DFT results

Formula; Space group; System; Method; Remark; Isotropic ⁶⁹Ga hyperfine coupling a [MHz]; Axial ⁶⁹Ga hyperfine coupling b (A∥ = a + 2b) [MHz]
GaN; -; Sc–Ca complex (Sc_{Ga}–Ca_{Ga}), charge +1, spin 1, about Cs symmetry, nucleus: Ga with 4 N at 1.93 to 1.95 Å, 4.66 Å from the atom with the most spin, mean of 2 alike; PBEsol on HSE06 geometries; the isotropic part lacks core polarization; -6.94; 1.09
zinc-blende GaAs; F-43m; C on As's site next to a vacancy of As, charge -1, spin 1/2, about C1 symmetry, nucleus: Ga with 3 As at 2.50 to 2.65 Å and 1 Ga at 2.84 Å, 3.51 Å from the atom with the most spin; HSE06; "this charge is never the stable one; the isotropic part lacks core polarization"; 205; 9.32
β-Ga2O3; -; vacancy–In complex (V_{Ga}–In_{Ga}), charge -2, spin 1/2, on the Ga site with 4 O at a mean 1.84 Å and the Ga site with 6 O at a mean 2.00 Å, about Cs symmetry, nucleus: Ga with 4 O at 1.83 to 1.87 Å, 4.29 Å from the atom with the most spin; DD-PBE0 on HSE06 geometries; the isotropic part lacks core polarization; -3.97; 0.37